{"compound": "ordered Ru2NiAl0.5In2.5", "space_group": "I4/mmm", "method": "DFT (r2SCAN)", "ρ [g/cc]": 10.01, "nearest-neighbor distance averaged over all atoms [angstrom]": 2.712, "unit cell dimension a [angstrom]": 4.488, "c lattice constant [angstrom]": 18.48, "Ru-site bond length averaged over the 14 nearest neighbours [angstrom]": 2.903}
{"compound": "K3NaO2", "space_group": "P-4m2", "method": "DFT (LDA)", "theoretical VBM–CBM gap [eV]": 1.51}
{"compound": "O6SeSnSr", "space_group": "P312", "system": "at the lattice parameters of SrSnTeO6", "method": "PBE0-1/3", "theoretical min. direct gap [eV]": 5.497}
{"compound": "ordered ScSe0.5Te0.5", "space_group": "R-3m", "method": "HISS", "remark": "without LO-TO splitting", "top zone-centre optical mode [1/cm]": 256}
{"compound": "La2PdIrAl4", "space_group": "Amm2", "method": "vdW-DF-cx", "average DOS within approximately ±0.2 eV of the Fermi level [states/eV per atom]": 0.751}
{"compound": "BeNaSb", "space_group": "P-6m2", "method": "PET-OMAD-S (machine-learned potential)", "lowest q = 0 optical phonon frequency ν_opt (minus sign if imaginary) [1/cm]": 110.0}
{"compound": "Al2LaSb", "space_group": "P4/mmm", "method": "DFT-PBEsol", "lowest q = 0 optical phonon frequency ν_opt (minus sign if imaginary) [1/cm]": 48.56}
{"compound": "CdSiN2", "space_group": "R-3m", "system": "on the lattice of CdCN2", "method": "DFT-PBEsol", "average DOS within approximately ±0.2 eV of the Fermi level [states/eV per atom]": 0.172, "Fermi-surface average of v_F [10⁵ m/s]": 3.112}